First-principles data

G0W0 from r2SCAN gives silver palladium aluminum oxide (AgPdAl$_2$O$_4$) (R$\bar{3}$m, #166) (start: r²SCAN) a quasiparticle renormalization factor Z at E$_F$ from G₀W₀ on top of r²SCAN of 0.61, a G0W0/r2SCAN relative band narrowing at E$_F$ of -8 % and an occupied quasiparticle bandwidth from one-shot GW on r2SCAN of 9.35 eV.

G0W0 from r2SCAN gives the Cs-Au compound Cs$_2$Au$_3$ (Immm, #71) (start: r²SCAN) a quasiparticle renormalization factor Z at E$_F$ from G₀W₀ on top of r²SCAN of 0.73, a G0W0/r2SCAN relative band narrowing at E$_F$ of -2 % and an occupied quasiparticle bandwidth from one-shot GW on r2SCAN of 7.03 eV.

G0W0 from r2SCAN gives calcium yttrium aluminum silicide (CaYAlSi$_2$) (Pnma, #62) (start: r²SCAN) a quasiparticle renormalization factor Z at E$_F$ from G₀W₀ on top of r²SCAN of 0.70, a G0W0/r2SCAN relative band narrowing at E$_F$ of 0.00 % and an occupied quasiparticle bandwidth from one-shot GW on r2SCAN of 6.02 eV.

G0W0 from r2SCAN predicts that TaNbO$_3$F$_3$ (R3m, #160) (start: r²SCAN) has a quasiparticle renormalization factor Z at E$_F$ from G₀W₀ on top of r²SCAN of 0.55, a G0W0/r2SCAN relative band narrowing at E$_F$ of 9 % and an occupied quasiparticle bandwidth from one-shot GW on r2SCAN of 0.42 eV.

G0W0 from r2SCAN predicts that KMoO$_2$F (P3$_1$21, #152) (start: r²SCAN) has a quasiparticle renormalization factor Z at E$_F$ from G₀W₀ on top of r²SCAN of 0.60, a G0W0/r2SCAN relative band narrowing at E$_F$ of 6 % and an occupied quasiparticle bandwidth from one-shot GW on r2SCAN of 1.45 eV.

G0W0 from r2SCAN predicts that barium gallium nitride (Ba$_2$GaN$_2$) (I4/mmm, #139) (start: r²SCAN) has a quasiparticle renormalization factor Z at E$_F$ from G₀W₀ on top of r²SCAN of 0.65, a G0W0/r2SCAN relative band narrowing at E$_F$ of -1 % and an occupied quasiparticle bandwidth from one-shot GW on r2SCAN of 0.78 eV.

G0W0 from r2SCAN gives Ta$_5$Sb$_3$As (Cm, #8) (start: r²SCAN) a quasiparticle renormalization factor Z at E$_F$ from G₀W₀ on top of r²SCAN of 0.73, a G0W0/r2SCAN relative band narrowing at E$_F$ of 2 % and an occupied quasiparticle bandwidth from one-shot GW on r2SCAN of 6.91 eV.

G0W0 from r2SCAN predicts that SrNiH3 (Pm-3m) (start: r²SCAN) has a quasiparticle renormalization factor Z at E$_F$ from G₀W₀ on top of r²SCAN of 0.59, a G0W0/r2SCAN relative band narrowing at E$_F$ of 18 % and an occupied quasiparticle bandwidth from one-shot GW on r2SCAN of 2.58 eV.

G0W0 from r2SCAN gives cesium indium chloride (Cs$_3$In$_5$Cl$_{12}$) (Im$\bar{3}$m, #229) (start: r²SCAN) a quasiparticle renormalization factor Z at E$_F$ from G₀W₀ on top of r²SCAN of 0.63, a G0W0/r2SCAN relative band narrowing at E$_F$ of -6 % and an occupied quasiparticle bandwidth from one-shot GW on r2SCAN of 3.84 eV.

G0W0 from r2SCAN gives ZnSc8Ti9N18 (C2/m) (start: r²SCAN) a quasiparticle renormalization factor Z at E$_F$ from G₀W₀ on top of r²SCAN of 0.66, a G0W0/r2SCAN relative band narrowing at E$_F$ of 0.00 % and an occupied quasiparticle bandwidth from one-shot GW on r2SCAN of 8.52 eV.

G0W0 from r2SCAN predicts that KBa$_3$Hg$_2$Sb$_2$O$_{12}$ (Pn$\bar{3}$m, #224) (start: r²SCAN) has a quasiparticle renormalization factor Z at E$_F$ from G₀W₀ on top of r²SCAN of 0.57, a G0W0/r2SCAN relative band narrowing at E$_F$ of -2 % and an occupied quasiparticle bandwidth from one-shot GW on r2SCAN of 7.20 eV.

G0W0 from r2SCAN gives Mo2N (I41/amd) (start: r²SCAN) a quasiparticle renormalization factor Z at E$_F$ from G₀W₀ on top of r²SCAN of 0.72, a G0W0/r2SCAN relative band narrowing at E$_F$ of 3 % and an occupied quasiparticle bandwidth from one-shot GW on r2SCAN of 8.93 eV.